Computed values

formula, case, method, mixing energy relative to isostructural SnPtS2Se2 and SnPtS2Te2 sheets [meV/atom]
SnPtS2TeSe, sheet, DFT (PBEsol), 1.446